crystal & space group & functional & remark & highest phonon wavenumber at q = 0 (without LO–TO splitting) [cm⁻¹] \\
\hline
Pd$_{4}$Ni intermetallic & No. 139 & EAM (force field) & without LO-TO splitting & 234 \\